Calculated properties

We ran transition-state theory on r²SCAN+rVV10 on the reaction [C7H5O2]* + Ru(tmm)(CO)3 → [C7H5O2]Ru(tmm)(CO)2* + CO (Ru(tmm)(CO)3 = tricarbonyl(trimethylenemethane)ruthenium) at a full inhibitor layer of benzoic acid (bound by PhCOOH + OH* → C7H5O2* + H2O; 0.7 per nm²) on methylated amorphous SiO2 (a model of SiOCH), with 2.8 Si-CH3 and 1.4 OH per nm² (1.45 nm² cell, gas at 10 Pa) (remark: not checked against measurements; an unconfirmed saddle; one patch of a glass that a learned potential made; the slab may have a lower form; with estimated vibrations) and found that its log10 of the net turnover frequency in s⁻¹ at 150 °C, neglecting competing reactions is -17.4, its log10 of the net turnover frequency in s⁻¹ at 250 °C, neglecting competing reactions is -14.2 and its log10 of the net turnover frequency in s⁻¹ at 350 °C, neglecting competing reactions is -12.0.

We ran transition-state theory on ωB97M-V//r²SCAN+rVV10 on the reaction N-H* + AlMe3 → N-AlMe2* + CH4 (AlMe3 = trimethylaluminium) on NH₂/NH-terminated amorphous Si₃N₄ (4.3 NH₂/nm², 4.3 NH/nm²) (1.16 nm² cell, gas at 10 Pa) (remark: r2SCAN+rVV10 missed its lab check on sticking probabilities; its edge-sharing tetrahedra may be unusually reactive; one patch of a glass that a learned potential made; the slab has a lower form) and found that its log10 of the net turnover frequency in s⁻¹ at 150 °C, neglecting competing reactions is -0.5, its log10 of the net turnover frequency in s⁻¹ at 250 °C, neglecting competing reactions is 1.9, its log10 of the net turnover frequency in s⁻¹ at 350 °C, neglecting competing reactions is 1.6 and its log10 of the net turnover frequency in s⁻¹ at 450 °C, neglecting competing reactions is 1.1.